Simulation summary

PBEsol gives cubic InCo4S8(001) (No. 216) (9.6-Å-thick slab) a surface energy of 0.4 J/m².
HISS gives rhombohedral InSbTe2(10-10) (No. 166) (6.4-Å-thick slab) (remark: doubtful: it includes the strain energy of another functional's geometry) a surface energy of 0.2 J/m².
HSE06 gives hexagonal ZnKP(11-20) (No. 194) (6.1-Å-thick slab) a surface energy of 0.6 J/m².
PBEsol predicts that cubic OsSr2H6(110) (No. 225) (8.0-Å-thick slab) has a surface energy of 0.8 J/m².
r2SCAN predicts that cubic AlRhFeHf(110) (No. 216) (10.8-Å-thick slab) (remark: doubtful: it includes the strain energy of another functional's geometry) has a surface energy of 2.2 J/m².
N12 predicts that the (010) surface of MgCd2Se3 (Imm2) (6.4 Å film) (remark: doubtful: it includes the strain energy of another functional's geometry) has a surface energy of 0.3 J/m².
r2SCAN+SOC predicts that orthorhombic ordered Ba1.5Sr1.5Mg(010) (No. 71) (8.9-Å-thick slab) (remark: doubtful: it includes the strain energy of another functional's geometry) has a surface energy of 0.4 J/m².
PET-OMat-S (machine-learned potential) predicts that the (110) surface of CrIr2Zn (P4/mmm) (7.7 Å film) has a surface energy of 2.4 J/m².
HSE06 gives tetragonal MnTa3(110) (No. 123) (8.8-Å-thick slab) (remark: doubtful: it includes the strain energy of another functional's geometry) a surface energy of 3.1 J/m².
PET-OMAD-S (machine-learned potential) predicts that orthorhombic AlIrLa(010) (No. 62) (6.4-Å-thick slab) has a surface energy of 1.2 J/m².
r2SCAN gives hexagonal V6HfGe6(10-11) (No. 191) (7.8-Å-thick slab) a surface energy of 2.0 J/m².
r2SCAN gives hexagonal Al3ZnLa3Si2(10-10) (No. 189) (6.2-Å-thick slab) a surface energy of 1.0 J/m².
r2SCAN predicts that tetragonal Al3Ag(110) (No. 129) (4.1-Å-thick slab) has a surface energy of 1.1 J/m².
r2SCAN predicts that the (100) surface of AuAg2 (Immm) (5.7 Å film) has a surface energy of 1.1 J/m².
mBEEF gives the (110) surface of WMo2Co2 (I4mm) (4.4 Å film) (remark: doubtful: it includes the strain energy of another functional's geometry) a surface energy of 2.7 J/m².
LDA predicts that monoclinic AlCsSe2(001) (No. 15) (11.1-Å-thick slab) (remark: doubtful: it includes the strain energy of another functional's geometry) has a surface energy of 0.5 J/m².